Crystal & Case & Theory & Remark & QCC C_Q for Zn-67 [MHz] \\
\hline
InGaZnO4 (amorphous) & Zn atom (bonded to 4 O at 1.94 to 2.08 Å), pristine, quenched model 3 & LAK on r²SCAN geometries & such values missed their lab check; a learned potential made the glass & 14.9 \\